| compound | space group | method | remark | ΔEf [eV/atom] | lab value |
|---|---|---|---|---|---|
| La2AuGe | Fm-3m, cubic | MS2 | - | -0.7 | - |
| KCuO | I4/mmm, tetragonal | r²SCAN+rVV10 | - | -1.1 | - |
| Mg3BeSTe3 | R3m | HSE06 | - | -1.0 | - |
| Ta4WC2N3 | P3m1, trigonal | mBEEF | - | -0.7 | - |
| Tl3BiTe4 | I4/mmm, tetragonal | HSE06 | - | -0.2 | - |
| SrIn2P2 | R-3m, rhombohedral | PBEsol | - | -0.6 | - |
| NiSn2 | Fm-3m, cubic | rSCAN | - | -0.1 | - |
| HgBr3 | C2, monoclinic | HSE06 | doubtful: it relaxed to a cell whose proportions differ from the given one's by over 8% | -0.5 | - |
| Li2CdSiSeSTe2 | Cm, monoclinic | SevenNet-0+D3(BJ) (machine-learned potential) | - | -0.7 | - |
| Ca2AuO2Br | R-3m, rhombohedral | PBEsol | - | -2.1 | - |
| R-Nb2O5 | - | SevenNet-0 (machine-learned potential) | - | -2.6 | Nb2O5 (phase not stated): formation enthalpy = -1901 kJ/mol (298 K) |
| MgRhCuGa | F-43m, cubic | PET-OMAD-S (machine-learned potential) | - | -0.4 | - |
| Hf3WC4 | Pm-3m, cubic | HSE06 | doubtful: it includes the strain energy of another functional's geometry | -0.8 | - |
| Ba4MnZn3Ge4 | I-42m | BEEF-vdW | - | -0.4 | - |
| Au2In | Cmcm, orthorhombic | LDA | - | -0.1 | - |
| ZnBiI | Cmcm | r²SCAN+rVV10 | - | -0.4 | - |